orthorhombic ordered Sn0.5Ge0.5Se (Pmc2_1)
functional: rev-vdW-DF2
a: 4.024 angstrom
b lattice parameter: 4.466 angstrom
unit-cell edge length c: 11.32 angstrom
crystallographic density D_x: 5.702 g/cc
⟨d_NN⟩: 2.634 angstrom
average spacing between adjacent layers: 5.660 angstrom

fcc Cd(001) surface, 11.3 Å film
functional: PBE
⟨d_NN⟩: 3.185 angstrom
slab thickness between the outermost nuclei: 9.326 angstrom
shortest interatomic distance d_min: 3.182 angstrom

cubic ordered BeTe0.25Se0.75 (P-43m)
functional: PBE+D3(BJ)
remark: doubtful: it includes the strain energy of another functional's geometry
ΔE_mix vs. F-43m BeTe and F-43m BeSe: 30.70 meV/atom

CuAu-ordered In0.5Ga0.5P
functional: PBE
calculated band gap: 0.75 eV
expt.: In0.5Ga0.5P (alloy, F-43m): band gap 1.92 eV (298 K, totally disordered alloy, near 1:1 Ga:In)

Pt
functional: PET-OMAD-S (machine-learned potential)
G_VRH: 39.66 GPa
Hill-averaged Young's modulus: 113.3 GPa
elastic stiffness c11: 296.9 GPa
elastic stiffness c12: 246.9 GPa
elastic stiffness c44: 54.09 GPa
isotropic Poisson ratio (VRH): 0.428
expt.: shear modulus 64.1 GPa, Young's modulus 171 GPa (298 K, commercially pure), C11 347 GPa (fcc), C12 251 GPa (cubic, single crystal, 298 K), C44 76.5 GPa (fcc), Poisson's ratio 0.377

rhombohedral Sn2SiC(11-20) surface (R3m), 5.8 Å film
functional: PBE
work function φ: 4.42 eV

trigonal GeSi2 (P3m1), neutral germanium vacancy (next to 4 Si), 36-atom cell
functional: LDA
calculated energy gap between occupied and unoccupied states: 0.000 eV

orthorhombic Na2CrO4 (Cmcm), nitrogen replacing oxygen (3-fold site), 12.5% N
functional: mBJ
net magnetic moment of the simulation cell (spin only): 1 μB
maximum local spin moment: 0.610 μB

rhombohedral ordered Ge0.75Si0.25(11-20) surface (R3m), 12.0 Å film, hydrogen-capped
functional: LDA
conduction band minimum below the vacuum level: 3.67 eV

monoclinic In2AlGaP3As (Cm)
functional: PET-OMat-S (machine-learned potential)
cell volume per atom: 24.1 Å^3/atom

orthorhombic perovskite ScAlO3
functional: LDA
calculated direct gap E_g,dir: 4.665 eV

monoclinic ordered Na2Se0.5S2.5 (Cm)
functional: r2SCAN+rVV10
formation enthalpy: -0.87 eV per atom

monoclinic AgInI4 (P2/m), two-dimensional crystal, 3 layers
functional: PBE+D3
cleaving energy: 0.26 J/m²

tetragonal Ba2SrSc2S6 (I4mm)
functional: PBE
remark: doubtful: it includes the strain energy of another functional's geometry
ΔE_mix vs. Fmmm Ba3Sc2S6 and Fmmm Sr3Sc2S6: 10.55 meV/atom

hexagonal Sc6CdIn (P-6m2), neutral carbon in an interstitial position, 24-atom cell
functional: r2SCAN
remark: doubtful
density of states N(E) averaged over approximately E_F ± 0.4 eV: 1.024 states/eV per atom

tetragonal ordered PbSe0.5S0.5 (P4/mmm)
functional: PBEsol
crystallographic density D_x: 8.048 g/cc
⟨d_NN⟩: 3.004 angstrom
mean separation ⟨d⟩ between sulfur and its 6 closest neighbors: 3.004 angstrom
mean separation ⟨d⟩ between selenium and its 6 closest neighbors: 3.004 angstrom

wurtzite AlAs(10-10) surface (P6_3mc), 14.0 Å film
functional: PBE+D3(BJ)
remark: doubtful: it includes the strain energy of another functional's geometry
E_surf: 0.86 J/m²

Ga2CO (R3m)
functional: PBEsol
a: 3.292 angstrom
unit-cell edge length c: 15.77 angstrom
crystallographic density D_x: 5.637 g/cc
⟨d_NN⟩: 1.964 angstrom
shortest interatomic distance d_min: 1.928 angstrom

monoclinic InGaAlN3(010) surface (Cm), 9.8 Å film
functional: PBEsol
⟨d_NN⟩: 1.911 angstrom
slab thickness between the outermost nuclei: 8.243 angstrom
shortest interatomic distance d_min: 1.806 angstrom

hexagonal MoSiC2 (P6_3mc), nitrogen replacing carbon (next to 1 Mo and 3 Si), 25% N
functional: RPBE
density of states N(E) averaged over approximately E_F ± 0.4 eV: 0.506 states/eV per atom

monoclinic Cu2Ni3Sn2(001) surface (C2/m), 4.8 Å film
functional: LDA
density of states N(E) averaged over approximately E_F ± 0.2 eV: 0.779 states/eV per atom

rhombohedral PbSnSSe (R3m)
functional: optB88-vdW
remark: doubtful: it includes the strain energy of another functional's geometry
formation enthalpy: -0.61 eV per atom

AgLi5AlSn (R3m), Mg substituting for Ag, 1 in 4
functional: PBEsol
a: 4.586 angstrom
unit-cell edge length c: 22.53 angstrom
average of the 14 shortest interatomic distances from the doping site: 3.039 angstrom
per-atom volume change ΔV/V_0: 1.787 %

PtNi3Al4 (P4/mmm)
functional: PBE
density of states N(E) averaged over approximately E_F ± 0.4 eV: 0.418 states/eV per atom